potassium lithium aluminum antimonide (K<sub>2</sub>LiAlSb<sub>2</sub>) (space group P-4m2)
functional: DFT (PBE)
net magnetization: 0.00 Bohr magnetons per atom